## 4H-silicon carbide, complex formed by Si-site P and Si-site Mg (P_Si–Mg_Si), 4H polytype, charge +1, spin 1, on the quasi-cubic site of Si and the quasi-cubic site of Si, about C1 symmetry, nucleus: Si with 4 C at 1.85 to 1.88 Å, 1.85 Å from the atom with the most spin
HSE06 results
remark: the isotropic part lacks core polarization
²⁹Si HFC A_xx (principal value of smallest magnitude): 15.2 MHz
intermediate-magnitude principal value of the ²⁹Si hyperfine tensor: 16.2 MHz
silicon-29 hyperfine interaction along the principal axis of strongest coupling: 16.9 MHz